First-principles data

HfTiZr2O8 in I-42m, neutral Hf-on-Zr antisite, 48-atom cell by HSEsol -> calculated largest spacing between adjacent energy levels near the Fermi level 5.062 eV, calculated electronic gap between occupied and empty levels 5.062 eV
Ba2ZnN2 in Immm, under -1% of biaxial strain in the (100) plane by DFT (PBEsol) -> calculated largest spacing between adjacent energy levels near the Fermi level 0.320 eV, calculated electronic gap between occupied and empty levels 0.320 eV
ordered W$_{0.5}$Mo$_{0.5}$N(11$\bar{2}$0) surface in P3m1, 4.4 Å thick film by DFT (PBEsol) -> nearest-neighbor distance averaged over all atoms 1.956 Å, extent of the slab's atomic coordinates along the surface normal 3.165 Å, separation of the closest pair of atoms 1.917 Å
GaN, (10$\bar{1}$0) thin film, ~11 Å thick, outermost Ga replaced by In by HSE06@PBE -> CBM depth below vacuum 4.2 eV
LiCl, (10$\bar{1}$0) thin film, ~14 Å thick, outermost Cl replaced by F by DFT (PBE) -> nearest-neighbor distance averaged over all atoms 2.184 Å, thickness between the outermost atoms 9.977 Å, substituent–host NN distance in the slab 1.774 Å
CoNiCuPd in Pmm2 by DFT (PBEsol) -> calculated E$_g$ 0.0 eV
Nb$_4$CN$_2$(100) surface in I4/mmm, 6.6 Å thick film by DFT (PBE) -> E$_{surf}$ 1.6 J/m2
Na2Mn2AsSb in P4mm, Sn substituting for Sb, 1 in 4 by DFT (PBEsol) (remark: not the ground state) -> substitutional energy 0.6 eV
Sc$_2$S$_2$Se(100) surface in I$\bar{4}$m2, 5.7 Å thick film by DFT (PBEsol) -> E$_{surf}$ 0.6 J/m2
W$_3$SiGe$_5$ in Fmm2 by MACE-MPA-0 (machine-learned potential) -> shear modulus (VRH average) 134.6 GPa, E$_{VRH}$ 323.8 GPa, Voigt-Reuss-Hill Poisson ratio ν$_{VRH}$ 0.203, speed of sound (longitudinal, polycrystalline) 5.604 km s⁻¹, S-wave velocity of the polycrystalline material 3.421 km s⁻¹, elastic Debye temperature θ$_D$ 454.8 K
Ni$_3$In$_2$Bi$_2$ in C2/m by PET-OMat-S (machine-learned potential) -> formation energy per atom 0.0 eV atom⁻¹
phenacite-type Ge$_3$N$_4$, C incorporated on the N sublattice (CN) (site 2 of 2), site fraction 1/16 by PBE0@PBE -> calculated electronic gap between occupied and empty levels 2.507 eV, net spin magnetization integrated over the cell 1 μ_B, largest atomic spin magnetic moment 0.244 μ_B
hcp Cu(0001) surface in P6$_3$/mmc, 6.3 Å thick film by PW91 -> WF 4.5 eV; vs experiment: Cu (Fm-3m): work function = 4.65 eV (clean metal electrode)
β-Si$_3$N$_4$, O incorporated on the N sublattice (ON) (site 2 of 2), site fraction 1/16 by DFT (PBE) (remark: doubtful: it includes the strain energy of another functional's geometry) -> substitutional energy 1.0 eV
MgCdSnGeO$_6$ in R3 by DFT (PBEsol) -> volume per atom 11 A^3/atom
CdO in F$\bar{4}$3m, In incorporated on the Cd sublattice (InCd), site fraction 1/16 by PET-OMat-S (machine-learned potential) -> substitutional energy -1.2 eV